(10-10) surface of LaCl3, reaction La* + 3 Cl* + CH3OH(g) → La vacancy + LaCl2(OCH3)(g) + HCl(g) at a top La atom (originally bonded to 8 Cl), lateral cell area of 1.96 nm² by RPBE//r2SCAN+rVV10 (remark: r2SCAN+rVV10 missed its lab check on which materials etch) → overall reaction energy, normalized per atom removed 2.61 eV
InF3(s) (space group R-3c), etch reaction InF3(s) + 2 PEt3(g) → InF3(PEt3)2(g) by ωB97M-V//r2SCAN+rVV10 (remark: only r2SCAN+rVV10 has a lab check's verdict) → overall reaction energy, normalized per atom removed 0.57 eV
β-ZrF4(100) with one extra ZrF4 unit, reaction Zr* + 4 F* + 3 CF3COOH(g) → ZrF(CF3COO)3(g) + 3 HF(g) at the added Zr atom (originally bonded to 6 F), lateral cell area of 1.54 nm² by ωB97M-V//r2SCAN+rVV10 (remark: r2SCAN+rVV10 missed its lab check on which materials etch) → overall reaction energy, normalized per atom removed 2.57 eV
F-terminated bixbyite In2O3(111) (3.4 F nm⁻²), reaction In* + 3 F* + H2O(g) → In vacancy + InF2(OH)(g) + HF(g) at a top In atom (originally bonded to 3 O and 3 F), lateral cell area of 1.78 nm² by ωB97M-V//r2SCAN+rVV10 (remark: r2SCAN+rVV10 missed its lab check on which materials etch) → overall reaction energy, normalized per atom removed 6.91 eV
SnF4(s) (space group I4/mmm), etch reaction SnF4(s) + 2 H2(g) → SnH2F2(g) + 2 HF(g) by ωB97M-V//r2SCAN+rVV10 (remark: only r2SCAN+rVV10 has a lab check's verdict) → overall reaction energy, normalized per atom removed 2.26 eV
fluorinated monoclinic HfO2(-111), with 18.3 F per nm², reaction Hf* + 4 F* + 3 H2O(g) → Hf vacancy + HfF(OH)3(g) + 3 HF(g) at a top Hf atom (originally bonded to 6 F; already out on the surface, 6.3 Å from its lattice site), in a rebuilt form of the surface, 1.31 nm² cell by r2SCAN+rVV10 (remark: this method missed its lab check on which materials etch; the surface has many rebuilt forms, and lower ones may exist; the surface is metastable, as it has a lower form) → overall reaction energy, normalized per atom removed 4.21 eV
(111) surface of SrF2, reaction Sr* + 2 F* + TMEDA(g) → Sr vacancy + SrF2(TMEDA)(g) (TMEDA = tetramethylethylenediamine) at a top Sr atom (originally bonded to 7 F), lateral cell area of 1.29 nm² by r2SCAN+rVV10 (remark: not checked against measurements) → overall reaction energy, normalized per atom removed 5.26 eV
LaF3(s) (space group P-3c1), etch reaction LaF3(s) + CF3COOH(g) → LaF2(CF3COO)(g) + HF(g) by r2SCAN+rVV10 → overall reaction energy, normalized per atom removed 4.31 eV
β-ZrF4(-111), reaction Zr* + 4 F* + 4 Ga(NMe2)3(g) → Zr vacancy + Zr(NMe2)4(g) + 4 GaF(NMe2)2(g) at a top Zr atom (originally bonded to 6 F), 1.80 nm² cell by r2SCAN+rVV10 (remark: this method missed its lab check on which materials etch) → overall reaction energy, normalized per atom removed 4.72 eV
amorphous GaF3, reaction Ga* + 3 F* + 2 Zn(C2H5)2(g) → Ga vacancy + GaF(C2H5)2(g) + 2 ZnF(C2H5)(g) at a top Ga atom (originally bonded to 5 F), 1.39 nm² cell by r2SCAN+rVV10 (remark: this method missed its lab check on which materials etch; one site of one small amorphous model) → overall reaction energy, normalized per atom removed 2.22 eV
α-AlF3(11-20) slab, reaction Al* + 3 F* + 3 C2H6(g) → Al vacancy + Al(C2H5)3(g) + 3 HF(g) at a top Al atom (originally bonded to 5 F), lateral cell area of 1.39 nm² by rev-vdW-DF2//r2SCAN+rVV10 (remark: r2SCAN+rVV10 missed its lab check on which materials etch) → overall reaction energy, normalized per atom removed 9.51 eV
fluorinated anatase TiO2(101) carrying 10.3 F/nm², reaction Ti* + 4 F* + 4 H2(g) → Ti vacancy + TiH4(g) + 4 HF(g) at a top Ti atom (originally bonded to 4 O and 2 F), lateral cell area of 1.16 nm² by HSE06-D3(BJ)//r2SCAN+rVV10 (remark: r2SCAN+rVV10 missed its lab check on which materials etch) → overall reaction energy, normalized per atom removed 12.07 eV